We ran GGA-PBEsol on KNaCdTe2 in I-4m2 and found that its elastic constant C13 is 9.82 GPa, its elastic constant C33 is 35.13 GPa, its elastic constant C44 is 0.92 GPa and its Poisson's ratio (Hill average) is 0.382. When AgRhS₂ in R-3m is calculated with GGA-PBEsol, the elastic constant C13 is 82.66 GPa, the elastic constant C33 is 264.2 GPa, the elastic constant C44 is 10.14 GPa and the Poisson's ratio (Hill average) is 0.387. When La₂SrSnO₆ in R-3 is calculated with r²SCAN, the elastic constant C13 is 35.79 GPa, the elastic constant C33 is 140.1 GPa, the elastic constant C44 is 40.73 GPa, the Poisson's ratio (Hill average) is 0.273, the longitudinal speed of sound in a polycrystal is 5.108 km/s and the transverse speed of sound in a polycrystal is 2.853 km/s. When TiNbMoGe in P4mm is calculated with GGA-PBEsol, the elastic constant C13 is 126.9 GPa, the elastic constant C33 is 322.2 GPa, the elastic constant C44 is 91.30 GPa, the Drude plasma energy (mean over directions) is 4.376 eV, the Drude plasma energy (in the basal plane) is 4.658 eV and the Drude plasma energy (along c) is 3.750 eV. We ran SOGGA on Li₂RbPS₄ in I-42m and found that its elastic constant C13 is 17.76 GPa, its elastic constant C33 is 40.62 GPa, its elastic constant C44 is 11.64 GPa, its Poisson's ratio (Hill average) is 0.290, its longitudinal speed of sound in a polycrystal is 4.537 km/s and its transverse speed of sound in a polycrystal is 2.466 km/s. We ran GGA-PBEsol on Rh₃CuNi₄ in P4/mmm and found that its elastic constant C13 is 203.8 GPa, its elastic constant C33 is 285.4 GPa, its elastic constant C44 is 159.3 GPa, its largest spin moment on one atom is 0.144 μB, its Poisson's ratio (Hill average) is 0.307 and its longitudinal speed of sound in a polycrystal is 5.964 km/s. We ran GGA-PBEsol on SrPb₂S₃ in P-3m1 and found that its elastic constant C13 is 44.76 GPa, its elastic constant C33 is 86.50 GPa, its elastic constant C44 is 47.43 GPa, its Poisson's ratio (Hill average) is 0.267, its longitudinal speed of sound in a polycrystal is 3.992 km/s and its transverse speed of sound in a polycrystal is 2.251 km/s. When TlSnF₃ in R-3 is calculated with rVV10, the elastic constant C13 is 16.29 GPa, the elastic constant C33 is 34.29 GPa, the elastic constant C44 is 4.98 GPa, the Poisson's ratio (Hill average) is 0.427, the longitudinal speed of sound in a polycrystal is 2.203 km/s and the transverse speed of sound in a polycrystal is 0.787 km/s.